First-principles data

According to r²SCAN+rVV10, Ir(001) on top of ZnO(10−10) (wurtzite structure) (remark: this method failed a lab check: a work of adhesion's change between two substrates) has a work of separation W_sep of 2.28 J m⁻², an effective work of adhesion min(W_sep, 2γ_metal) of 2.28 J m⁻² and an angle of contact of 111 degrees.
At the r²SCAN+rVV10 with HSE06 band edges level, a LaSe(100) [Fm-3m]/BPO4(100) [I-4] stack (remark: this method failed a lab check: a barrier's change between two metals on one substrate) shows an n-type Schottky barrier height of 2.80 eV and a p-type Schottky barrier height of 6.84 eV.
At the r²SCAN+rVV10 with HSE06 band edges level, a SrF2(111) [Fm-3m]/ThOTe(001) [P4/nmm] heterostructure shows a valence band discontinuity ΔEv (positive if higher in SrF2) of -4.07 eV and a conduction band discontinuity ΔEc (positive if higher in SrF2) of 4.46 eV.
At the r²SCAN+rVV10 level, Fm-3m ScS(100) on P63/mmc BN(0001) shows a shortest film–substrate distance of 3.42 Å and a potential step due to the interface dipole of 0.262 eV.
At the r²SCAN+rVV10 level, Im-3m V(100) on P21/m ZrSe3(001) (remark: this method failed a lab check: work of separation) shows a work of separation W_sep of 3.16 J m⁻².
At the r²SCAN+rVV10 level, YNiBi(110) [F-43m] covered by SiC2N4(100) [Pn-3m], coincidence cell 3 shows a work of separation W_sep of 1.53 J m⁻², a shortest film–substrate distance of 1.98 Å and a potential step due to the interface dipole of 2.18 eV.
According to r²SCAN+rVV10, I-4 Zr3Te(110) on Pnma PrScO3(100) (remark: this method failed a lab check: work of separation) has a work of separation W_sep of 2.18 J m⁻².
At the r²SCAN+rVV10 level, Ba3As2O8(0001) [R-3m] covered by Ag(111) [Fm-3m] (remark: this method failed a lab check: work of separation) shows a work of separation W_sep of 0.444 J m⁻².
At the r²SCAN+rVV10 level, TaSb2(20-1) [C2/m] covered by Li(110) [Im-3m] shows a work of separation W_sep of 1.86 J m⁻², a shortest film–substrate distance of 2.66 Å and a contact potential difference Φ(Li) − Φ(TaSb2) of -1.68 eV.
According to r²SCAN+rVV10, Pmn21 Te2SO7(010) on Fm-3m NaF(100) has a work of separation W_sep of 0.118 J m⁻², a shortest film–substrate distance of 2.36 Å and a potential step due to the interface dipole of -0.225 eV.
According to r²SCAN+rVV10, CuAlSe2(110) [I-42d] covered by Gd2O3(110) [Ia-3] has a work of separation W_sep of 1.61 J m⁻², a shortest film–substrate distance of 1.75 Å and a potential step due to the interface dipole of -3.03 eV.
At the r²SCAN+rVV10 with HSE06 band edges level, a Pb3O4(100) [Pbam]/Ba3As14(010) [P2_1/c] heterostructure shows a valence band discontinuity ΔEv (positive if higher in Pb3O4) of -0.597 eV and a conduction band discontinuity ΔEc (positive if higher in Pb3O4) of -0.614 eV.